rhombohedral CuGaC4PN3 (space group R3m, no. 160) | HSE06 (remark: doubtful: it includes the strain energy of another functional's geometry) | mixing energy relative to CuGaC4N4 and CuGaC4P4 in the P-43m structure: -31.97 meV/atom